Calculated properties

Compound, Symmetry, Case, Method, Remark, Formation energy [eV]
Ti3Cu4Ge2, P31m, "neutral Cu-on-Ti antisite, 27-atom cell, from the pure elements", DFT-r2SCAN, -, 1.97
Mn₃WO₆, No. 148, "neutral Mn-site vacancy, relative to the pure elements, supercell of 40 atoms", DFT-HSE06, not the ground state; doubtful: it includes the strain energy of another functional's geometry, 3.12
Ag11CuSn3Sb, Pmm2, "neutral Sn vacancy (next to 12 Ag), 32-atom cell, from the pure elements", rev-vdW-DF2, doubtful: it includes the strain energy of another functional's geometry, 1.33
Cd6SnO8, Fm-3m, "neutral O interstitial, 30-atom cell, from the pure elements", DFT-PBEsol, -, 1.44
GeSeTe, C2, "neutral Se vacancy, 36-atom cell, from the pure elements", DFT-HSE06, doubtful: it includes the strain energy of another functional's geometry, 1.30
La₄Sb₃O₄, No. 5, "neutral O-site vacancy (site 2 of 3), relative to the pure elements, supercell of 33 atoms", MACE-MPA-0 (machine-learned potential), -, 5.71
CdHg₂S₃, No. 5, "neutral Cu interstitial, relative to the pure elements, supercell of 24 atoms", PET-OMat-S (machine-learned potential), doubtful: it includes the strain energy of another functional's geometry, 1.18
Sn₂Ge₄SeTe₅, No. 6, "neutral Sn interstitial, relative to the pure elements, supercell of 48 atoms", DFT-PBEsol, doubtful, 0.74
TiNbMoAl₅, No. 123, "neutral Al-site vacancy (next to 6 Al, 2 Mo, 2 Nb and 2 Ti), relative to the pure elements, supercell of 32 atoms", BEEF-vdW, -, 2.01
ordered Mg₀.₂₅Cd₀.₇₅Se₀.₂₅Te₀.₇₅, No. 38, "neutral Te-site vacancy (next to 3 Cd and 1 Mg), relative to the pure elements, supercell of 32 atoms", PET-OMAD-S (machine-learned potential), -, 2.56
Ta₂W₃S₉Se, No. 160, "neutral S-site vacancy (site 7 of 9), relative to the pure elements, supercell of 45 atoms", MACE-MPA-0 (machine-learned potential), doubtful: it includes the strain energy of another functional's geometry, 2.44
NaSnF₂Cl, No. 11, "neutral Cl-site vacancy, relative to the pure elements, supercell of 30 atoms", DFT-HSE06, -, 3.20